Computed values

Sn2VO6 (space group P42/mnm, no. 136)
functional: r2SCAN+U+rVV10
density: 6.31 g/cm³
formation energy with respect to competing phases: 18 meV/atom

Ni2SnO5 (space group P2/m, no. 10)
functional: r2SCAN+U+rVV10
remark: the magnetic order is undecided
magnetization M: 0.03 μ_B/atom

NbMoAs2 (space group P21/m)
functional: r2SCAN
magnetization M: 0.00 μ_B/atom

cubic double perovskite Ba2CaMoO6
functional: r2SCAN
rigidity modulus: 68 GPa
E: 173 GPa

cubic germanium selenide
functional: PBEsol
rigidity modulus: 50 GPa
E: 120 GPa

Li2BaFeAlAs2P (space group Pmmn), double counting: fixed, bands: r2scan, kelvin: 600
functional: r2SCAN+DMFT at 600 K with a fixed double counting
magnetic-ion contribution to the states at the poorer edge of the DMFT gap (0 if there is no gap or a wide band sets it): 0.00 %

BaMg3O4 (space group P4/nmm, no. 129)
functional: r2SCAN
density: 4.52 g/cm³
formation energy with respect to competing phases: 43 meV/atom
E_coh: 5.19 eV atom⁻¹

Mn3CoH (space group P4/mmm, no. 123)
functional: r2SCAN
incompressibility: 104 GPa

Fe4ZnSi3 (space group Im-3m, no. 229)
functional: PBEsol
largest atom-resolved magnetic moment: 0.20 Bohr magnetons
μ_0M_s: 0.11 T
magnitude of the spin polarization at the Fermi level: 50 %
energy of the lowest non-ferromagnetic order relative to the ferromagnetic state: 4 meV per magnetic atom

Ba2BiSbO6 (space group Fm-3m, no. 225), (111)-oriented surface, another cut
functional: r2SCAN
surface energy per unit area: 1.36 J m-2

ScPdB (space group P-62m, no. 189)
functional: r2SCAN
E_f: -0.67 eV atom⁻¹

pyrochlore Lu2V2O7
functional: r2SCAN+U
theoretical minimum vertical gap between the valence and conduction bands: 0.87 eV

ScSb3S6 (space group Pnma, no. 62)
functional: r2SCAN+rVV10
E_f: -0.78 eV atom⁻¹

MnFePd2 (space group P4/mmm, no. 123), (103)-oriented surface
functional: r2SCAN
surface energy per unit area: 1.76 J m-2

CuGeO3 (space group Pnma)
functional: r2SCAN+U
rigidity modulus: 50 GPa
E: 129 GPa

Sc(IO3)(SeO4) (space group P3, no. 143)
functional: r2SCAN
atomic volume: 16.4 Å3/atom

iron(II) sulfide (space group P2/c, no. 13)
functional: r2SCAN
density: 3.70 g/cm³
E_coh: 4.33 eV atom⁻¹
density of states at the Fermi level: 0.128 per eV per atom
observed: FeS (phase not stated): cohesive energy = 792 kJ/mol (heats of formation); FeS (troilite, P-62c): density = 4.83 g/cm³ (298 K, X-ray cell volume)

FePtSi (space group Pnma, no. 62)
functional: r2SCAN
magnetization M: 0.00 μ_B/atom

Ag2Cu(SO4)F2 (space group Cm, no. 8), (31-2)-oriented surface
functional: r2SCAN
remark: may be polar
surface energy per unit area: 0.37 J m-2

Sn3SbAs (space group R-3m, no. 166)
functional: r2SCAN+rVV10
E_f: -0.02 eV atom⁻¹

LiLa4MoRe2O12 (space group P-1)
functional: HSE06
E_f: -2.63 eV atom⁻¹

BaInNb2N5 (space group Pnma, no. 62)
functional: r2SCAN
density: 5.78 g/cm³
formation energy with respect to competing phases: 14 meV/atom
E_coh: 5.52 eV atom⁻¹

Ti3NbP5 (space group P21/m)
functional: r2SCAN+rVV10
atomic volume: 15.6 Å3/atom

Si4CN4 (space group Pna21)
functional: r2SCAN
E_f: -1.01 eV atom⁻¹

LaTi3O6 (space group C2/c, no. 15)
functional: r2SCAN+U
density: 5.19 g/cm³
formation energy with respect to competing phases: 24 meV/atom

InSn3Sb (space group Imma, no. 74), (114)-oriented surface
functional: r2SCAN+rVV10
electron work function: 4.27 eV

YReN3 (space group Pnma, no. 62), (100)-oriented surface
functional: r2SCAN
surface energy per unit area: 1.32 J m-2

perovskite samarium chromite
functional: r2SCAN
E_f: -3.19 eV atom⁻¹

Sr2HI2 (space group P-4m2, no. 115), (001)-oriented surface
functional: r2SCAN+rVV10
ionization energy: 3.90 eV

SrCa4Si2 (space group C2/c, no. 15)
functional: r2SCAN
density: 2.23 g/cm³
formation energy with respect to competing phases: 84 meV/atom
E_coh: 3.16 eV atom⁻¹
density of states at the Fermi level: 0.30 per eV per atom

ScAl4Bi4 (space group P21/m, no. 11)
functional: a learned potential, harmonic, on a structure that the potential relaxed and DFT didn't
MLIP-predicted lowest ω_opt(Γ) (< 0 if imaginary): 3 1/cm
ω_max(Γ) (MLIP, no LO-TO splitting): 334 1/cm
minimum phonon frequency over cell-doubling q-points with a machine-learned interatomic potential (negative values denote imaginary frequencies): 2 1/cm
largest imaginary phonon frequency from a machine-learning potential (given as negative, 0 if none): 0 1/cm
maximum phonon frequency (machine-learning potential): 341 1/cm
average vibrational frequency calculated with a machine-learned force field: 158 1/cm

BaGe2NbN5 (space group P-62c, no. 190)
functional: r2SCAN
magnetization M: 0.00 μ_B/atom